We ran SOGGA11 on a neutral vacant germanium site in Fe₄CoGe₂ (space group No. 166) (28-site supercell) (remark: doubtful) and found that its net spin moment of the cell is 35.51 μB.